Simulation summary

At the PBEsol+SOC level, tetragonal ZrIn2Ga (space group I4/mmm, no. 139) (at 1 GPa) shows a density of electronic states g(E) within roughly 0.2 eV on either side of the Fermi level of 0.301 states/eV per atom and a mean carrier speed at the Fermi energy of 7.212 10⁵ m/s.
According to r2SCAN, tetragonal PbGe4C (space group I-4m2, no. 119) (at 3 GPa) has a density of electronic states g(E) within roughly 0.2 eV on either side of the Fermi level of 0.249 states/eV per atom.
At the TM level, orthorhombic Sn2Pb3Si3 (space group Cmm2, no. 35) (+1% (001) biaxial strain) shows a density of electronic states g(E) within roughly 0.2 eV on either side of the Fermi level of 0.162 states/eV per atom.
At the PBEsol level, orthorhombic Ga5N2Sb3 (space group Imm2, no. 44) shows a density of electronic states g(E) within roughly 0.2 eV on either side of the Fermi level of 0.243 states/eV per atom.
At the r2SCAN level, rhombohedral ZnGa (space group R-3m, no. 166) shows a density of electronic states g(E) within roughly 0.2 eV on either side of the Fermi level of 0.249 states/eV per atom, a mean carrier speed at the Fermi energy of 16.03 10⁵ m/s, an isotropically averaged Drude plasma energy of 10.74 eV, a bare in-plane plasma frequency ω_p,ab of 11.71 eV, an intraband plasma energy for polarisation parallel to the c axis of 8.463 eV and a directionally averaged resistivity–mean free path product of 7.258 10⁻¹⁶ Ω m².
At the PBEsol level, hexagonal close-packed Ir shows a density of electronic states g(E) within roughly 0.2 eV on either side of the Fermi level of 1.156 states/eV per atom and a mean carrier speed at the Fermi energy of 5.362 10⁵ m/s.
According to PBEsol, monoclinic AuInSe4 (space group C2/m, no. 12) has a density of electronic states g(E) within roughly 0.2 eV on either side of the Fermi level of 0.343 states/eV per atom.
According to r²SCAN+SOC, trigonal SnPbGe2Te6 (space group P312, no. 149) ((0001)-plane biaxial strain: +1%, cell clamped out of plane) has a density of electronic states g(E) within roughly 0.2 eV on either side of the Fermi level of 0.291 states/eV per atom.
At the vdW-DF-cx level, tetragonal RhPt (space group P4/mmm, no. 123) shows a density of electronic states g(E) within roughly 0.2 eV on either side of the Fermi level of 1.782 states/eV per atom and a mean carrier speed at the Fermi energy of 3.880 10⁵ m/s.
According to HISS+SOC, TiTaCu (space group P4/nmm) has a density of electronic states g(E) within roughly 0.2 eV on either side of the Fermi level of 0.748 states/eV per atom.
According to HSE06, hexagonal Zr6CuSi2 (space group P-62m, no. 189) has a density of electronic states g(E) within roughly 0.2 eV on either side of the Fermi level of 0.685 states/eV per atom.
At the OFR2 level, hexagonal Ti2RhPtPb2 (space group P-6m2, no. 187) (constrained to the Ti2RhPtAl2 lattice) shows a density of electronic states g(E) within roughly 0.2 eV on either side of the Fermi level of 0.602 states/eV per atom.